First-principles data

Task: estimate the r²SCAN result for monoclinic Nb6C5 (NSP calculation).
Answer: formation energy -0.70 eV per atom